DFT results

* RhSi (Pnma), O atoms dispersed at random in the lattice interstices, 12.0 defects per 100 lattice sites, static lattice, directionally averaged: PBEsol + Kubo-Greenwood (remark: not checked against measurements; the true value may be far higher, owing to localization; the host has few or slow carriers, so it may be off severalfold; a cell changed shape, which a film might not allow) electrical resistivity in the T → 0 limit 303 μΩ-cm, concentration-normalised residual resistivity of the defects 25 μΩ cm per % of sites
* clean α-Al<sub>2</sub>O<sub>3</sub>(0001) surface, surface O atom (bonded to 5 Al; 2.2 Å below the adsorbate-free surface's top heavy atom) beside the adsorbed product of the step CCTBA → CO* + C11H10Co2O5* (CCTBA dissociates at its Co-C bond), adsorbed at an areal density of 0.73/nm²: r²SCAN on r²SCAN+rVV10 geometries (remark: the product may have lower forms) O Bader charge (ground state) -1.70 e, atoms-in-molecules (AIM) charge on O with the core vacancy present and its charge counted -0.99 e